DFT results

HSE06 predicts that Ge15Si8 (Pm-3n) has a theoretical bandgap energy of 2.2 eV.

r2SCAN gives TiB2O5(101) (Pbcn) a surface energy of 0.6 J/m^2.

r2SCAN predicts that Li4CoFe3O8 (Pmma) has a formation energy of -1.8 eV per atom.

HSEsol predicts that Ca2OSe (Pmmm) has a formation energy of -2.6 eV per atom.

r2SCAN+rVV10 predicts that MgZn2Cl6 (Pmmn) has a formation energy of -1.6 eV per atom.

r2SCAN gives CaNiO3 (Pnma) a cell volume per atom of 10 Å^3/atom.

r2SCAN+D4 predicts that Th2HfTe6 (R-3) has a theoretical bandgap energy of 1.2 eV.

HSE06 gives Rb4Sr4BiV3O16 (P-1) a theoretical minimum direct band gap of 3.68 eV.